Simulation summary

PbGe2SSe2 in Imm2, at 4 GPa / DFT-r2SCAN / lowest photon energy hν with α ≥ 10 μm⁻¹ 1.127 eV / 589 nm reflectivity 54.59 % / n(589 nm) 5.234 / Im(ñ) at 589 nm 2.691 / n(193 nm) 1.020 / Im(ñ) at 193 nm 1.877
Ag3CuS2 in I41/a, -0.8% biaxial strain in the (001) plane / DFT-HSE06 / lowest photon energy hν with α ≥ 10 μm⁻¹ 2.648 eV / 589 nm reflectivity 28.81 % / n(589 nm) 3.311 / n(193 nm) 1.992 / Im(ñ) at 193 nm 1.703
POCl$_3$ in Pmn2$_1$, at 4.5 GPa / HSE06+D3 / lowest photon energy hν with α ≥ 10 μm⁻¹ 7.041 eV / 589 nm reflectivity 7.298 % / n(589 nm) 1.740 / Im(ñ) at 589 nm 0.000 / n(193 nm) 2.105 / Im(ñ) at 193 nm 0.024
ZrSeTe in I2$_1$2$_1$2$_1$, uniaxially strained by -0.5% along [010] / evGW0@r2SCAN / lowest photon energy hν with α ≥ 10 μm⁻¹ 2.818 eV / 589 nm reflectivity 21.83 % / n(589 nm) 2.754 / Im(ñ) at 589 nm 0.000 / n(193 nm) 1.464 / Im(ñ) at 193 nm 1.536
Hf$_2$N$_2$Se in P6$_3$/mmc / HSE12 / lowest photon energy hν with α ≥ 10 μm⁻¹ 3.988 eV / 589 nm reflectivity 23.49 % / n(589 nm) 2.881 / Im(ñ) at 589 nm 0.000 / n(193 nm) 2.965 / Im(ñ) at 193 nm 2.054
ZnSeO4 in I41/a, +1.5% uniaxial strain along [100] / TM / lowest photon energy hν with α ≥ 10 μm⁻¹ 3.985 eV / 589 nm reflectivity 12.97 % / n(589 nm) 2.126 / Im(ñ) at 589 nm 0.000 / n(193 nm) 2.146 / Im(ñ) at 193 nm 0.571
MgPbP$_2$ in I$\bar{4}$2d, uniaxially strained by +2.4% along [001] / DFT-HSE06 / lowest photon energy hν with α ≥ 10 μm⁻¹ 1.965 eV / 589 nm reflectivity 37.69 % / n(589 nm) 3.995 / Im(ñ) at 589 nm 0.834 / n(193 nm) 1.776 / Im(ñ) at 193 nm 2.350
ZnAl$_2$SnO$_6$ in R3 / DFT-PBEsol / lowest photon energy hν with α ≥ 10 μm⁻¹ 3.987 eV / 589 nm reflectivity 12.42 % / n(589 nm) 2.089 / Im(ñ) at 589 nm 0.000 / n(193 nm) 2.274 / Im(ñ) at 193 nm 0.398
beta-tin monosulfide in Cmcm, uniaxially strained by +1.6% along [010] / SCAN / lowest photon energy hν with α ≥ 10 μm⁻¹ 1.487 eV / 589 nm reflectivity 49.39 % / n(589 nm) 5.129 / Im(ñ) at 589 nm 1.724 / n(193 nm) 1.260 / Im(ñ) at 193 nm 2.100; vs experimental value: unstrained SnS (orthorhombic): refractive index 3.6 (single crystal, infrared, extrapolated to zero wavelength, excluding lattice and free-carrier parts, infrared reflection)
IrAsTe in Pca2$_1$, uniaxially strained by -1.5% along [010] / DFT-PBEsol / lowest photon energy hν with α ≥ 10 μm⁻¹ 1.709 eV / 589 nm reflectivity 51.99 % / n(589 nm) 5.811 / Im(ñ) at 589 nm 1.424 / n(193 nm) 1.449 / Im(ñ) at 193 nm 2.567
RbLiGeF$_6$ in P312, +3% biaxial strain parallel to (11$\bar{2}$0) / DFT-HSE06 / lowest photon energy hν with α ≥ 10 μm⁻¹ 9.418 eV / 589 nm reflectivity 1.984 % / n(589 nm) 1.328 / Im(ñ) at 589 nm 0.000 / n(193 nm) 1.381 / Im(ñ) at 193 nm 0.000
CaHF in P4/nmm / DFT-PBEsol / lowest photon energy hν with α ≥ 10 μm⁻¹ 4.090 eV / 589 nm reflectivity 8.792 % / n(589 nm) 1.843 / Im(ñ) at 589 nm 0.000 / n(193 nm) 1.500 / Im(ñ) at 193 nm 0.797
Hg$_2$GeSe$_4$ in I$\bar{4}$2m / SCAN0 / lowest photon energy hν with α ≥ 10 μm⁻¹ 2.953 eV / 589 nm reflectivity 25.19 % / n(589 nm) 3.005 / Im(ñ) at 589 nm 0.164 / n(193 nm) 2.330 / Im(ñ) at 193 nm 1.411
alpha-PbO2-type tin dioxide, -3% biaxial strain parallel to (100) / DFT-HSE06 / lowest photon energy hν with α ≥ 10 μm⁻¹ 5.085 eV / 589 nm reflectivity 10.13 % / n(589 nm) 1.933 / Im(ñ) at 589 nm 0.000 / n(193 nm) 2.169 / Im(ñ) at 193 nm 0.340; vs experimental value: unstrained SnO2 (P42/mnm): refractive index 2 (mean index)
BaAgAlF6 in P312, at 6 GPa / mTASK / lowest photon energy hν with α ≥ 10 μm⁻¹ 9.517 eV / 589 nm reflectivity 2.658 % / n(589 nm) 1.390 / Im(ñ) at 589 nm 0.000 / n(193 nm) 1.453 / Im(ñ) at 193 nm 0.004
LaSeH in P$\bar{6}$m2 / HSEsol / lowest photon energy hν with α ≥ 10 μm⁻¹ 3.638 eV / 589 nm reflectivity 22.42 % / n(589 nm) 2.799 / Im(ñ) at 589 nm 0.000 / n(193 nm) 2.804 / Im(ñ) at 193 nm 1.954